Simulation summary

Formula; Case; Theory; Remark; Hirshfeld-partitioned spin magnetization on Ti [μ_B]; Total spin moment M_tot [μ_B]
one Ti atom on free-standing pristine monolayer 1H-WSe2, at 4% biaxial tension; where it lands; r2SCAN+rVV10; the spin state depends on the k-mesh; 2.15; 2